Simulation summary

G0W0 from r2SCAN (with r2SCAN's spin-orbit coupling added) predicts that B4Be2GeO28Si5Sr8 (space group No. 3) has a calculated smallest direct gap from G0W0 with spin-orbit coupling of 7.64 eV and a calculated ΔE_g (direct minus fundamental, SOC-corrected G0W0) of 0.07 eV. HSE06 predicts that LaO4Ta (space group No. 13) has a calculated band-gap energy of 5.7 eV. r2SCAN predicts that a (10-2)-oriented surface of O8TlV3 (space group No. 11) has a specific surface energy of 0.3 J/m². r2SCAN+rVV10 gives Ag2STeTl2 (space group No. 11) an incompressibility of 48 GPa. r2SCAN gives In3P6Sn2Zn3 (space group No. 217) a volume per atom of 24 Å^3/atom. Boltzmann equation in r2SCAN gives ThGeO4 (space group I41/amd) (temperature: 300) an avg. lattice thermal conductivity (LTC) at 300 K with the r2SCAN meta-GGA of 11.2 W/(m K), a minimum over directions of the lattice thermal conductivity κ_l at 300 K from r2SCAN Boltzmann transport of 10.67 W/(m K), an anisotropy factor κ_lat(max)/κ_lat(min) at T = 300 K from the BTE with the r2SCAN meta-GGA of 1.14, a ⟨Γ/ω⟩ (phonon BTE, r2SCAN, 300 K) of 1.29 % and a Wigner coherence term as a fraction of the total lattice thermal conductivity at 300 K (r2SCAN, Boltzmann transport) of 2.56 %. r2SCAN+rVV10 predicts that AuNa2Sb (space group No. 63) has a magnetization M of 0.0 μB/atom. Boltzmann equation in PET-OMat, on a structure that the potential relaxed and DFT didn't gives HfP2Ru2 (space group No. 62) (temperature: 300) an off-diagonal share of the lattice thermal conductivity at 300 K in an MLIP-based BTE calculation of 3.33 %, a τ_4ph⁻¹/τ_tot⁻¹ for heat-carrying phonons at T = 300 K (machine-learned potential, Boltzmann equation) of 2.9 %, a thermal-conductivity-weighted median phonon mean free path at 300 K from the BTE with a machine-learning interatomic potential of 59.5 nm, a 300 K lattice thermal conductivity (LTC) along a from the Peierls–Boltzmann equation using a machine-learned potential of 6.48 W/(m K), a bb component of the lattice thermal conductivity tensor at 300 K (BTE with MLIP force constants) of 5.70 W/(m K) and a lattice thermal conductivity along [001] at 300 K obtained by solving the BTE with MLIP force constants of 5.19 W/(m K). r2SCAN gives a (01-12)-oriented surface of AlB4Mg2O (space group No. 166) a specific surface energy of 1.9 J/m². vdW-DF-cx predicts that PaTe5 (space group No. 63) has a mass per unit volume of 6.83 g/cm3, an energy above the convex hull of competing phases of 78 meV/atom and a DOS at E_F of 0.59 per eV per atom. isotropic Eliashberg theory in r2SCAN gives ThSi2-type BaGe2 (space group No. 141) (spin-orbit: if heavy) a superconducting transition temperature from isotropic Eliashberg theory of 4.9 K. r2SCANh gives CsSnBi (space group C2221) a calculated band-gap energy of 1.8 eV.